DFT results

| Formula | Symmetry | Method | Result |
|---|---|---|---|
| orthorhombic SrAu5Zn2 | Immm, #71 | r²SCAN | ε2^inter(3 eV) 5.3; ε2^inter(5 eV) 4.5 |
| tetragonal MgVNi2 | P4/mmm, #123 | r²SCAN | ε2^inter(0.5 eV) 59; ε2^inter(0.75 eV) 38; ε2^inter(1 eV) 33; ε2^inter(1.25 eV) 32; ε2^inter(1.5 eV) 25; ε2^inter(2 eV) 23 |
| Ca6Mg5Zn | Cmmm | r²SCAN | ε2^inter(3 eV) 5.2; ε2^inter(5 eV) 1.8 |
| hexagonal Nb3Se3S | P63/m, #176 | r²SCAN | ε2^inter(0.5 eV) 13; ε2^inter(0.75 eV) 4.7; ε2^inter(1 eV) 6.7; ε2^inter(1.25 eV) 19; ε2^inter(1.5 eV) 16; ε2^inter(2 eV) 15 |
| LaAl4 | Imma | r²SCAN | ε2^inter(3 eV) 14; ε2^inter(5 eV) 7.7 |
| orthorhombic Ta5Pt3 | Cmmm, #65 | r²SCAN | ε2^inter(3 eV) 14; ε2^inter(5 eV) 12 |
| hexagonal Zr9W4Ni | P63/mmc, #194 | r²SCAN | ε2^inter(0.5 eV) 114; ε2^inter(0.75 eV) 64; ε2^inter(1 eV) 48; ε2^inter(1.25 eV) 39; ε2^inter(1.5 eV) 35; ε2^inter(2 eV) 24 |
| monoclinic MgPd2In6 | C2/m, #12 | r²SCAN | ε2^inter(0.5 eV) 72; ε2^inter(0.75 eV) 70; ε2^inter(1 eV) 49; ε2^inter(1.25 eV) 41; ε2^inter(1.5 eV) 39; ε2^inter(2 eV) 23 |